Simulation summary

formula & space group & theory & result \\
\hline
MgScVS4 & Cm & r2SCAN+rVV10 & ρ 3.09 g/cm³; cohesive energy 4.96 eV/atom \\
B2 AuMg & - & r²SCAN & ρ 10.50 g/cm³; cohesive energy 3.18 eV/atom; DOS at the Fermi level 0.266 per eV per atom \\
ScAlNb2Te6 & P3m1 & r2SCAN+rVV10 & ρ 6.01 g/cm³; ΔE vs. competing phases 38 meV/atom; cohesive energy 4.40 eV/atom; DOS at the Fermi level 0.12 per eV per atom \\
hexagonal Hf$_{6}$Ge & P6$_{3}$/m, hexagonal & r²SCAN & ρ 12.95 g/cm³; ΔE vs. competing phases 189 meV/atom; cohesive energy 6.13 eV/atom; DOS at the Fermi level 0.52 per eV per atom \\